Computed values

With HSE06-D3(BJ)//r2SCAN+rVV10, we obtain for the reaction O-GaMe2* + tBuOH → O-GaMe(OtBu)* + CH4 (co-reactant's ligand exchange; following O-H* + GaMe3 → O-GaMe2* + CH4; the grafted Ga is bonded to one O and one OH of the surface) on (101) surface of α-cristobalite SiO2 with 4.9 Q³ silanols per nm² (computational cell spanning 1.63 nm^2) (remark: not checked against measurements) a reactant adsorption energy (negative if bound) of -1.06 eV, an energy of reaction ΔEr (reactants and products both separated) of -0.70 eV, a net energy change from isolated reactants to isolated products at the most favorable site examined of -1.23 eV, a relative energy of the adsorbed product state before desorption (separated reactants = 0) of -0.95 eV and a desorption energy of the gas-phase product of 0.25 eV.